{"formula": "BaPt2Al2", "sg": "I4/mmm", "case": "(101) surface, 8.0 Å film", "xc": "r²SCAN+D3(BJ)+SOC", "calculated electronic band gap [eV]": 0.00}
{"formula": "ZrRuI6", "sg": "P31m", "case": "neutral Zr-on-I antisite (Zr_I) (site 2 of 2), 24-atom host supercell", "xc": "PBEsol+DMFT", "largest screened d-shell local moment in the paramagnetic phase [μ_B]": 0.853, "maximum equal-time d-shell moment [μ_B]": 1.510}
{"formula": "SrMg3Cu", "sg": "P21/m", "case": "neutral Sr vacancy, 60-atom cell", "xc": "DFT-PBEsol", "DOS near EF (about ±0.4 eV) [states/eV per atom]": 0.543}
{"formula": "Ca2FeMoO6", "sg": "P21/c", "xc": "PBEsol+DMFT", "largest screened d-shell local moment in the paramagnetic phase [μ_B]": 4.669, "maximum equal-time d-shell moment [μ_B]": 4.705}
{"formula": "ZrNi2Si2", "sg": "I4/mmm", "case": "Mn substituting for Ni, 1 in 10", "xc": "DFT-r2SCAN", "DOS near EF (about ±0.4 eV) [states/eV per atom]": 0.545}
{"formula": "Cu2InSe2S", "sg": "Cc", "xc": "DFT-r2SCAN", "volume per atom [A^3/atom]": 21.8}
{"formula": "La4GeSb", "case": "(001) film, about 9 Å thick (on the ordered crystal's own axes)", "xc": "vdW-DF3-opt2", "DOS near EF (about ±0.2 eV) [states/eV per atom]": 1.456}
{"formula": "SrAu2Ga2Sn (11-20) surface", "sg": "P-3m1", "case": "4.5-Å-thick slab", "xc": "DFT-PBEsol", "work function φ [eV]": 3.95}
{"formula": "Sc7Ga3N2", "sg": "Cmmm", "case": "neutral Ga interstitial, 24-atom cell, from the pure elements", "xc": "PET-OMat-S (machine-learned potential)", "ΔEf [eV]": 1.04}
{"formula": "ordered Si0.5Ge0.125Sn0.375", "sg": "Cm", "xc": "DFT-PBEsol", "volume per atom [A^3/atom]": 25.4}
{"formula": "tellurium trioxide (TeO3)", "sg": "P6_322", "case": "neutral vacant O site (Vac_O), 48-atom host supercell", "xc": "DFT-r2SCAN", "average displacement of first-nearest-neighbor atoms away from the defect site [angstrom]": 0.061, "largest host-atom relaxation distance [angstrom]": 0.229}
{"formula": "Y9In3N2", "sg": "P-3m1", "case": "P replacing N (P_N), sublattice concentration 1/4", "xc": "DFT-r2SCAN", "energy of substitution [eV]": 1.52}
{"formula": "SnTaNbO6 (010) surface", "sg": "Cm", "case": "5.8-Å-thick slab", "xc": "DFT-PBEsol", "specific surface energy [J/m^2]": 0.58}
{"formula": "ZrVSe4", "sg": "P2/m", "xc": "r²SCAN+D3(BJ)", "lowest optical phonon frequency at Γ (imaginary shown as negative) [cm-1]": 92.66}
{"formula": "Au2Zn3", "sg": "P-3m1", "xc": "DFT-HSE06", "DOS near EF (about ±0.4 eV) [states/eV per atom]": 0.308}
{"formula": "Zr6AuBi2", "sg": "P31m", "case": "Nb replacing Zr (Nb_Zr) (11-fold site), sublattice concentration 1/18", "xc": "DFT-r2SCAN", "DOS near EF (about ±0.4 eV) [states/eV per atom]": 0.640}
{"formula": "HfMoO4 (100) surface", "sg": "Cmmm", "case": "13.4-Å-thick slab", "xc": "DFT-PBEsol", "net spin moment [μB/atom]": 0.33}
{"formula": "In4Ga3AlP8", "sg": "Pm", "xc": "DFT-r2SCAN", "unit-cell parameter a [angstrom]": 6.944, "lattice parameter b [angstrom]": 4.003, "lattice parameter c [angstrom]": 13.21}
{"formula": "HfZrMoIr (110) surface", "sg": "F-43m", "case": "11.5-Å-thick slab", "xc": "DFT-PBEsol", "DOS near EF (about ±0.2 eV) [states/eV per atom]": 0.982}
{"formula": "Sr2Ca2Bi2S (100) surface", "sg": "I4/mmm", "case": "5.2-Å-thick slab", "xc": "DFT-PBEsol", "electron affinity χ [eV]": 2.34}
{"formula": "CuAsO2", "sg": "P-1", "case": "isolated sheet, thickness 1 layer", "xc": "MS1", "ionization energy [eV]": 4.45}
{"formula": "SrCuInSe3", "sg": "P21/m", "xc": "PET-MAD-S 1.6+D3(BJ) (machine-learned potential)", "remark": "without LO-TO splitting", "highest Γ-point phonon frequency [cm-1]": 200}
{"formula": "KGdTe2", "sg": "R-3m", "xc": "DD-r²SCANH", "remark": "doubtful: the k-points may have missed a band edge, or a crossing of bands", "calculated largest spacing between adjacent energy levels near the Fermi level [eV]": 2.679, "calculated electronic gap between occupied and empty levels [eV]": 2.679}
{"formula": "PtNi5Al6 (010) surface", "sg": "Cmmm", "case": "18.5-Å-thick slab", "xc": "DFT-HSE06", "DOS near EF (about ±0.2 eV) [states/eV per atom]": 0.316}